compound	symmetry	system	theory	remark	result
Zr2TaTiSi8	C222	-	GGA-PBEsol	-	density of electronic states g(E) within roughly 0.4 eV on either side of the Fermi level 0.259 states/eV per atom; ZrTiSi4–ZrTaSi4 mixing energy (F222 endmembers as reference) -5.441 meV per atom
RhCoAl2	P4/mmm	-	r2SCAN meta-GGA	-	density of electronic states g(E) within roughly 0.4 eV on either side of the Fermi level 0.269 states/eV per atom; spin polarisation in the vicinity of the Fermi level 38.55 %; highest spin moment of any atom 0.601 μB
ordered TaW0.5Mo0.5C2	Amm2	neutral point defect Vac_C (next to 1 Mo, 3 Ta and 2 W), 24 atoms/cell	GGA-PBEsol	-	density of electronic states g(E) within roughly 0.4 eV on either side of the Fermi level 0.478 states/eV per atom
Al3N2P	P3m1	-	DFT-LDA	-	density of electronic states g(E) within roughly 0.4 eV on either side of the Fermi level 0.054 states/eV per atom
ordered Hf0.5Ti0.5Si	Pmn2_1	-	r2SCAN meta-GGA	-	density of electronic states g(E) within roughly 0.4 eV on either side of the Fermi level 0.311 states/eV per atom
ZnAl	R-3m	neutral Zn-on-Al antisite, 50-atom cell	GGA-PBE	doubtful: the k-mesh, or the interpolation on it, may be too coarse	density of electronic states g(E) within roughly 0.4 eV on either side of the Fermi level 0.327 states/eV per atom
ordered Sc0.5In0.5ZrN2	R3m	-	DFT-LDA	-	density of electronic states g(E) within roughly 0.4 eV on either side of the Fermi level 0.176 states/eV per atom
ordered Sn0.5Ge0.25Si0.25	P3m1	neutral point defect Vac_Ge (next to 4 Si), 32 atoms/cell	rev-vdW-DF2	-	density of electronic states g(E) within roughly 0.4 eV on either side of the Fermi level 0.241 states/eV per atom
In3GaTe3Se	Immm	-	optB86b-vdW	-	density of electronic states g(E) within roughly 0.4 eV on either side of the Fermi level 0.411 states/eV per atom
In2Te2S	Cm	point defect Cd_In (next to 1 S and 3 Te), substituted fraction x = 1/12	GGA-PBE	doubtful	density of electronic states g(E) within roughly 0.4 eV on either side of the Fermi level 0.135 states/eV per atom
NbMo3Te8	Pm	-	DFT-LDA	-	density of electronic states g(E) within roughly 0.4 eV on either side of the Fermi level 0.355 states/eV per atom
Ta5NbN6	P-6	-	LAK	-	density of electronic states g(E) within roughly 0.4 eV on either side of the Fermi level 0.085 states/eV per atom